First-principles data

Within r2SCAN meta-GGA, GeReO4 (space group Cmmm) is found to have a shear modulus of 113 GPa and a Young's modulus of 296 GPa.

YPt4Al (space group P4/mmm) (no spin) was studied in r2SCAN meta-GGA, where its volume equals 16 Å³/atom.

Within r2SCAN meta-GGA, ordered Sc0.5In0.5N (space group R-3m) is found to have a magnetic moment of 0.0 μB/atom.

Within r2SCAN+U, Cu3PdO4 (space group Cmmm) (remark: the magnetic order is undecided) is found to have a largest atomic moment of 0.67 μB, a magnetisation of 0.00 T and a lead of parallel spins over the best other order of -23 meV per magnetic atom.

Within r2SCAN meta-GGA, Y2MgO4 (space group Pnma) is found to have a formation energy of -3.5 eV/atom.

Within r2SCAN+rVV10, GeO (space group Pnma) is found to have a formation energy of -1.2 eV/atom. Experiment gives GeO (phase not stated) a formation enthalpy of -261.9 kJ/mol (298 K).

Within r2SCAN meta-GGA, Ca2Sc2O5 (space group Pbam) is found to have a formation energy of -3.5 eV/atom.

Within r2SCAN meta-GGA, Na2BaSiO4 (space group P21/m) is found to have a magnetic moment of 0.0 μB/atom.

Within r2SCAN+rVV10, GeSb2Se6 (space group P-1) is found to have a magnetic moment of 0.0 μB/atom.

Cr2VO5 (space group P-1) was studied in r2SCAN meta-GGA, where its magnetic moment equals 0.9 μB/atom.

Within r2SCAN+U, ZnSc2CrO6 (space group Ibca) is found to have a density of 4.58 g/cm³ and an energy above competing phases of 104 meV/atom.

Mn3Be (space group I4/mmm) (double counting: fixed, bands: r2scan, kelvin: 600) was studied in r2SCAN+DMFT at 600 K with a fixed double counting, paramagnetic, where its paramagnet's gap by DMFT equals 0.0 eV, its lasting local moment by DMFT equals 1.79 μB and its largest instantaneous local moment along one axis by DMFT equals 2.61 μB.

Within r2SCAN meta-GGA, Co2B (space group I4/mcm) is found to have a shear modulus of 133.6 GPa and a Young's modulus of 346 GPa.

YNiNbO5 (space group C2/c) was studied in r2SCAN+U, where its density equals 5.74 g/cm³ and its energy above competing phases equals 71 meV/atom.

Be3WN4 (space group P-43m) was studied in r2SCAN meta-GGA, where its density equals 6.20 g/cm³, its energy above competing phases equals 21 meV/atom and its cohesive energy equals 5.77 eV/atom.

Within r2SCAN+rVV10, NaMo3Se3 (space group P63/m) is found to have a volume of 21 Å³/atom.

SbB2CO6 (space group P1) was studied in r2SCAN+rVV10, where its magnetic moment equals 0.0 μB/atom.

Within r2SCAN meta-GGA, GaAlB2O6 (space group C2/c) is found to have a shear modulus of 165 GPa and a Young's modulus of 407 GPa.

Within r2SCAN+U, MgFe2(CO3)4 (space group P-1) is found to have a density of 3.30 g/cm³.

Within r2SCAN+U+rVV10, FeO(OH)·H2O (space group P1) is found to have a volume of 8 Å³/atom.

Within HSE06 hybrid DFT, TiTa3WB5O20 (space group Imm2) is found to have a calculated band gap of 3.6 eV.

Within r2SCAN+rVV10, YPtTiTe5 (space group P4/nmm) is found to have a magnetic moment of 0.0 μB/atom.

Within r2SCAN+rVV10, GeTeS (space group Cc) is found to have a volume of 29 Å³/atom.

Within r2SCAN+rVV10, ZnAl2TaS6 (space group P2/m) is found to have a formation energy of -1.2 eV/atom.